Computed values

a-Be$_{0.8}$Sr$_{0.2}$O/4H-SiC interface
functional: r2SCAN with hybrid band edges
remark: a learned potential made the glass; this method failed a lab check: barrier for electrons
conduction-band offset ΔE$_c$ (barrier for electrons): 1.294 eV